Simulation summary

Crystal; Space group; Method; Average high-frequency dielectric constant; Directionally averaged long-wavelength refractive index; Signed birefringence (nε − nω)
Ba2ZrPbO6; I4/m; GGA-PBEsol; 5.290; 2.300; 0.026
Al3BP4; P-43m; GGA-PBE; 9.274; 3.045; 0.000